Calculated properties

According to DFT-r2SCAN, Ba2CuGe2Si [Fmmm] has a reflectance (450 nm) of 39 %, a reflectance (550 nm) of 43 %, a reflectance (633 nm) of 42 % and a reflectance (650 nm) of 42 %.

At the DFT-r2SCAN level, Sr₂SnGe₂ [P4/mbm] shows a reflectance (450 nm) of 51 %, a reflectance (550 nm) of 53 %, a reflectance (633 nm) of 51 % and a reflectance (650 nm) of 51 %.

At the DFT-r2SCAN level, Ba2InGa3Al4 [P-4m2] shows a reflectance (450 nm) of 63 %, a reflectance (550 nm) of 59 %, a reflectance (633 nm) of 58 % and a reflectance (650 nm) of 58 %.

According to DFT-r2SCAN, LaPt₂GaSi [P4/nmm] has a reflectance (450 nm) of 45 %, a reflectance (550 nm) of 47 %, a reflectance (633 nm) of 52 % and a reflectance (650 nm) of 53 %.